Calculated properties

BaCaZnAs₂ in Cmc2₁, no. 36 by r²SCAN+rVV10 and r²SCAN => elastic constant C44 24.0 GPa, elastic constant C55 34.8 GPa, elastic constant C66 47.3 GPa
Sr₄Mg₃F₁₄ in P-62m, no. 189, positive charge carriers (holes) by HSE06 with spin–orbit coupling (remark: The holes are so heavy that they may hop rather than move in bands, which the calculation assumes) => thermopower at 300 K for a doping level of 1e+18 cm⁻³ 729 uV/K, thermopower at 300 K for a doping level of 1e+19 cm⁻³ 531 uV/K, thermopower at 300 K for a doping level of 1e+20 cm⁻³ 337 uV/K, thermopower at 300 K for a doping level of 1e+21 cm⁻³ 166 uV/K